1. RP-structured Sr3Ti2O7, biaxially strained (001) film, ε = 0%, space group I4/mmm: r²SCAN+rVV10 (remark: not checked against measurements) effective co-ordination number of titanium 6, largest Ti displacement magnitude u_max from ideal positions 0.04 angstrom, largest O displacement magnitude u_max from ideal positions 0.05 angstrom
2. BaSn3 (P63/mmc), r2SCAN structure: DFT (PBEsol) a-axis ρ₀λ figure of merit in the constant-mean-free-path approximation 47.2 ×10⁻¹⁶ Ω m², product of bulk resistivity and electron mean free path for current along c, with constant mean free path 8.58 ×10⁻¹⁶ Ω m², ρ0λ from the directionally averaged conductivity in the constant-mean-free-path approximation 18.9 ×10⁻¹⁶ Ω m²
3. bare (111)-oriented platinum surface, O atom (in O3Ru; bonded to Ru) of the adsorbed product of the step RuO4 → RuO3* + O*, adsorbed at an areal density of 0.94/nm²: RPBE ΔSCF on r²SCAN+rVV10 geometries (remark: not checked against measurements; the program warned about the relaxation's electronic state; the product may have lower forms) ΔBE(O 1s) vs. O bonded to Ru in RuO4(g) (adsorbate-free surface work function Φ added) -4.23 eV
4. α-cristobalite SiO2(101) surface with 4.9 single silanols/nm², etch step (*O)3SiCl + HF(g) + H2O(g) → (*O)2SiClF + *OH + H2O(g) (HF breaking the Si-O back bond, with H2O as the proton's relay), supercell cross-section 1.63 nm²: transition-state theory on HSE06-D3(BJ)//r²SCAN+rVV10 (remark: r2SCAN+rVV10 missed its lab check on barriers; a higher saddle may lie on the way; a lower path may exist) decadic logarithm of the barrier-crossing rate constant in s⁻¹ from the adsorbed state at 25 °C -17.5, decadic logarithm of the barrier-crossing rate constant in s⁻¹ from the adsorbed state at 250 °C -4.9, decadic logarithm of the barrier-crossing rate constant in s⁻¹ from the adsorbed state at 600 °C 1.7
5. polar orthorhombic (Pca21) ZrO2 with Al on 3.12% of the cation sites and Ta on 3.12% of the cation sites, stress-free, single Zr30AlTaO64 special quasirandom structure, collective polarization reversal through the nonpolar tetragonal intermediate: HSE06 on r²SCAN+rVV10 geometries (remark: not checked against measurements) ferroelectric switching barrier 28.7 meV per formula unit
6. a-In–Ga–Zn–O with cation ratio In:Ga:Zn = 2:3:1, O atom (bonded to 4 In at 2.07 to 2.33 Å), quenched, defect-free, sample ID 1: r²SCAN with semicore states (remark: such values missed their lab check; a learned potential made the glass) C_Q(¹⁷O) -2.35 MHz
7. amorphous In-Ga-Zn oxide (In:Ga:Zn = 1:2:1), O atom (neighbours Ga at 1.88 Å (which has 4 O), Ga at 1.94 Å (4 O), In at 2.16 Å (5 O), Zn at 2.29 Å (4 O); 2.33 Å from the defect) at an O vacancy (charge +2; the missing O was bonded to 2 Ga and 1 Zn; nearest metals Zn at 2.2 Å, Ga at 2.3 Å, Ga at 2.3 Å, Ga at 3.0 Å and Ga at 3.2 Å): LAK ΔSCF on r²SCAN geometries (remark: not checked against measurements; a learned potential made the glass; without the cell's charged background, about 0.2 eV higher per unit of positive charge) EB(O 1s) − ⟨EB(O 1s, defect-free film)⟩ 0.95 eV
8. wurtzite AlN with La on 8.33% of the cation sites, (0001) film at -3% biaxial strain, one quasi-random Al44La4N48 cell: r²SCAN+rVV10 average QTAIM atomic charge of Al 2.50 e, average QTAIM atomic charge of La 1.78 e, average QTAIM atomic charge of N -2.44 e
9. atomic O adsorbed on Al-terminated RuAl(100) precovered with 16.7 O per nm², 1.07 nm² cell: optB88-vdW//rev-vdW-DF2 (remark: the same calculation in rev-vdW-DF2 missed its lab check on clean surfaces; the surface itself rearranges; the layer rearranges into a lower form than its reference; the layer has a lower arrangement that the search missed) ΔEf [H2O(g)/H2(g) reference] -3.09 eV, ΔΔE_ads vs. clean surface (positive = weaker binding) -1.79 eV
10. orthorhombic disilicon dinitride oxide (No. 36), vacancy–boron complex (V_O–B_Si), charge 0, spin 1/2, about C1 symmetry, nucleus: N with 3 Si at 1.72 to 1.74 Å, 1.74 Å from the atom with the most spin: r²SCAN on HSE06 geometries CQ(¹⁴N) -1.92 MHz, net unpaired spin inside the atomic Voronoi polyhedron 0.088 electrons
11. the reaction 3/2 TiSi2(s) + Si2Cl6(g) → 5 Si(s) + 3/2 TiCl4(g): rev-vdW-DF2 (remark: this method missed its lab check, putting depositions too far uphill) electronic energy of reaction -0.51 eV, Gibbs reaction energy at 200 °C, all gases at 1 bar each -0.89 eV, Gibbs reaction energy at 300 °C, all gases at 1 bar each -0.96 eV, Gibbs reaction energy at 400 °C, all gases at 1 bar each -1.03 eV
12. polar orthorhombic ZrO2 (space group 29) with cation-site Be at 3.12% and compensating O vacancies on 1.56% of the O sublattice, no applied stress, one quasirandom Zr31BeO63 supercell, single-domain homogeneous reversal, Pbcm-mediated, O crossing from one side of the cation planes to the other: DFT (PBEsol) (remark: not checked against measurements) ferroelectric switching barrier 136.8 meV per formula unit, ΔE between final and initial polarization states, E_final − E_initial, with dopants kept on their original sites 11.3 meV per formula unit, spontaneous polarisation along c, taken as half the switched charge 70.8 μC/cm2